Calculated properties

r²SCAN molecular dynamics predicts that the recoil ejection of Al from the surface of initially clean Al(100) with 12.6 F atoms added per nm² (kick along the outward normal to the Al atom, which has 6 Al-F and 2 Al-Al bonds to the surface and lies 1.16 Å below the highest atom, 1.27 nm² cell at 0 K) (remark: not checked against measurements) has an estimated outward kinetic energy Ek retained by the aluminum atom after ejection by a recoil of 13.11 eV of 0.09 eV, an estimated outward kinetic energy Ek retained by the aluminum atom after ejection by a recoil of 14.36 eV of 1.35 eV and an estimated outward kinetic energy Ek retained by the aluminum atom after ejection by a recoil of 18.11 eV of 4.57 eV. r²SCAN molecular dynamics predicts that the recoil ejection of Al from the surface of non-crystalline Al2O3 with OH, in reconstructed form (Al atom 3.04 Å below the topmost atom, with 4 Al-O bonds to the surface, recoil along the outward surface normal, 1.11 nm² cell, 0 K) (remark: not checked against measurements; a learned potential made the glass) has an estimated outward kinetic energy Ek retained by the aluminum atom after ejection by a recoil of 21.45 eV of 1.29 eV and an estimated outward kinetic energy Ek retained by the aluminum atom after ejection by a recoil of 23.9 eV of 3.79 eV.